| Crystal | Space group | System | Method | Remark | Result |
|---|---|---|---|---|---|
| orthorhombic Bi₂Al₄O₉ | Pbam | Bi-site Zn, 1 out of 4 | PBEsol | - | energy of substitution 2.03 eV |
| rhombohedral CrSnO₂ | R3̄m | neutral vacant Cr site, supercell size: 28 atoms | r2SCAN | - | average DOS within approximately ±0.4 eV of the Fermi level 0.276 states/eV per atom; spin polarization near the Fermi level 64.88 %; net spin magnetisation per cell 16.17 μ_B; maximum spin magnetic moment on a single atom 2.437 μ_B |
| orthorhombic CaZr₂TeO₈ | Cmmm | O-site Cl (next to 1 Ca, 1 Te and 1 Zr), 1 out of 16 | LDA | doubtful: it includes the strain energy of another functional's geometry | energy of substitution 2.87 eV |
| trigonal RhNi₃Se₈ | P3̄m1 | neutral Se-on-Ni antisite, supercell size: 36 atoms | r²SCAN+rVV10 | - | average DOS within approximately ±0.4 eV of the Fermi level 0.377 states/eV per atom |